Measurements on AgInSe2 (I-42d) find a formation enthalpy of -241.8 kJ/mol, or -0.6265 eV/atom. At the DFT-HSE06 level, AgInSe<sub>2</sub> (P4<sub>2</sub>/m, No. 84) shows a ΔE<sub>f</sub> of -0.5 eV/atom.
At the rSCAN level, MgLiCuSiSTe<sub>3</sub> (P1, No. 1) (remark: doubtful: it includes the strain energy of another functional's geometry) shows a ΔE<sub>f</sub> of -0.7 eV/atom.
According to DFT (LDA), C<sub>7</sub>H<sub>6</sub>N<sub>4</sub>Se<sub>3</sub> (P-1, No. 2) (remark: doubtful: it includes the strain energy of another functional's geometry) has a ΔE<sub>f</sub> of 0.1 eV/atom.
At the rev-vdW-DF2 level, Hg<sub>4</sub>Se<sub>3</sub>S (Cc, No. 9) shows a ΔE<sub>f</sub> of -0.1 eV/atom.